Calculations on the (11-20) surface plane of aluminum oxide in R-3, no. 148 (4.8 Å thick layer) with DFT (PBEsol) yield an electron affinity of 3.57 eV. When Al2O3 (amorphous) is measured, the electron affinity is 3 eV.
Calculations on the (100) surface plane of silicon dioxide in I4_1/amd, no. 141 (7.0 Å thick layer) with DFT (PBEsol) yield a calculated band gap of 4.29 eV. In the lab, bulk SiO2 (quartz, P3121) shows a band gap of 9.0 eV (approximate).
Calculations on Al on the Si site (AlSi) in ordered MgGe0.5Si0.5N2 in P2_1, no. 4 (1 out of 4) with DFT (PBEsol) (remark: doubtful: the moment doesn't fit the electron count, so bands are partly filled on this k-mesh) yield a net spin moment of the cell of 0.870 μB and a largest spin moment on one atom of 0.117 μB.
Calculations on the (001) surface plane of osmium diselenide in Pa-3, no. 205 (5.9 Å thick layer) with DFT (PBEsol) yield an ionization potential of 4.81 eV.
Calculations on an atomically thin sheet of rhombohedral tungsten disulphide (2-layer slab) with PBE+D3(BJ) (remark: doubtful) yield an electron affinity of 3.84 eV.
With DFT (PBEsol), we obtain for In2B4N3P3 in Cm, no. 8 a density of 4.824 g/cm³, a mean distance to the nearest neighbour of 1.774 Å, a lattice constant a of 11.97 Å, a lattice constant b of 2.875 Å, a lattice constant c of 8.211 Å and a β of the conventional cell of 96.21 °.
With DFT (r2SCAN), we obtain for the (110) surface of NbNi2Al in Fm-3m (8.4 Å film) a mean distance to the nearest neighbour of 2.466 Å, a distance between the film's outermost nuclei of 6.462 Å and a shortest distance between two atoms of 2.458 Å.
Calculations on the (010) surface plane of zinc germanium nitride in P2_1/c, no. 14 (15.9 Å thick layer) with DFT (PBEsol) yield a mean distance to the nearest neighbour of 1.873 Å, a distance between the film's outermost nuclei of 14.46 Å and a shortest distance between two atoms of 1.743 Å.
Calculations on PtTiSSe3 in C2/m, no. 12 with rev-vdW-DF2 yield a mean distance from Ti to its 6 nearest neighbours of 2.544 Å.
Calculations on a neutral missing N atom (VN) in Ti4C3N in Pm-3m, no. 221 (32-atom supercell, elemental reference states) with DFT (r2SCAN) yield a formation energy of 3.30 eV.
With RPBE+D3, we obtain for ordered In0.5Ga0.5AlO3 in R3, no. 146 an energy of mixing from GaAlO3 and InAlO3 in the R3 structure of 2.130 meV/atom.
With DFT (PBEsol), we obtain for AlInB2N4 in Cm a calculated band gap of 0.95 eV.
With DFT (PBEsol), we obtain for the (11-20) surface plane of ordered CdS0.5Se0.5 in R-3m, no. 166 (3.9 Å thick layer) a calculated band gap of 0.95 eV.
With PET-OMAD-S+D3(BJ) (machine-learned potential), we obtain for a sheet of BiSbTe3 in C2/m (2 layers) a cleavage energy of 0.77 J/m².
Calculations on the (100) surface plane of ZrSi2-type hafnium disilicide (3.7 Å thick layer) with DFT (r2SCAN) yield a density of states within about 0.2 eV of the Fermi level of 0.619 states/eV per atom.
Calculations on a neutral O interstitial defect (O_i) in Ga2CuAgSe4 in I-4, no. 82 (32-atom supercell, elemental reference states) with SevenNet-0 (machine-learned potential) yield a formation energy of -0.27 eV.
Calculations on the (110) surface of TiSiGe in F222 (8.4 Å film) with optB88-vdW yield a density of states within about 0.2 eV of the Fermi level of 0.551 states/eV per atom.
Calculations on the (100) surface plane of tetragonal zirconium dioxide (9.0 Å thick layer) with HSE06@PBE yield an electron affinity of 1.38 eV. Experiment gives ZrO2 (phase not stated) an electron affinity of 2.07 eV.
Calculations on Se on the N site (SeN) (next to 4 Hf and 2 Zr) in ordered Hf0.5Zr0.5N in P4/mmm, no. 123 (1 out of 16) with DFT (PBEsol) yield a substitution energy of 4.82 eV.
Calculations on Mg on the Ag site (MgAg) in chalcopyrite AIS in I-42d, no. 122 (1 out of 8) with PBE+D3(BJ) yield a calculated widest gap near the Fermi level of 0.604 eV and a calculated gap between filled and empty levels of 0.000 eV. Experiment gives undoped AgInS2 (chalcopyrite, I-42d) a band gap of 1.9 eV (298 K, low-temperature form).
Calculations on GeC3Si6 in Cm with GFN1-xTB (tight binding) yield a density of states within about 0.4 eV of the Fermi level of 0.078 states/eV per atom.
Calculations on MoNaSO in R3m, no. 160 with AM05 yield a density of states within about 0.2 eV of the Fermi level of 0.396 states/eV per atom and a mean Fermi velocity of 4.510 10⁵ m/s.
With MACE-MPA-0+D3(BJ) (machine-learned potential), we obtain for ordered In0.5Al0.25Ga0.25Te in P3m1, no. 156 a bulk modulus of 23 GPa.
Calculations on the (010) surface of Pt2GeSi in Pmc21 (6.1 Å film) with DFT (r2SCAN) (remark: doubtful: it includes the strain energy of another functional's geometry) yield a surface energy of 1.77 J/m².
With HSE06@PBE, we obtain for an atomically thin sheet of arsenic selenide in P2_1/c, no. 14 (3-layer slab) a calculated smallest direct gap of 1.810 eV. Experimentally, bulk As2Se3 (phase not stated) has a smallest direct gap of 2.0 eV (single crystal, 300 K, optical absorption).
Calculations on the (11-20) surface of LuAlO3 in R3c (7.9 Å film) with PBE+D4 (remark: doubtful: it includes the strain energy of another functional's geometry) yield a surface energy of 1.62 J/m².
With hybrid DFT (HSE06), we obtain for N substituting for C (site 6 of 6) in SnSi5C6 in P3m1 (1 in 24) (remark: doubtful) a calculated widest gap near the Fermi level of 0.951 eV, a net spin moment of the cell of 0.500 μB and a largest spin moment on one atom of 0.009 μB.
With DFT (PBE), we obtain for neutral interstitial K (K_i) in NaKTe in Pnma, no. 62 (24-atom supercell, elemental reference states) a formation energy of 2.05 eV.
Calculations on a neutral O vacancy in rutile GeO2 in P42/mnm (24-atom cell, O-rich) with DFT (PBEsol) yield a formation energy of 4.69 eV.
Calculations on the (010) surface plane of InGa2P2As in Imm2, no. 44 (18.0 Å thick layer) with DFT (PBE) yield an electron affinity of 4.38 eV.
With PET-OMAD-S (machine-learned potential), we obtain for molybdenum(VI) oxide in P6/mmm, no. 191 a highest zone-centre vibration of the computed cell of 907.8 cm⁻¹.
Calculations on Pt3TiSSe7 in Pm, no. 6 with PBE+D3(BJ) yield a lattice constant a of 6.287 Å, a lattice constant b of 3.669 Å and a lattice constant c of 10.43 Å.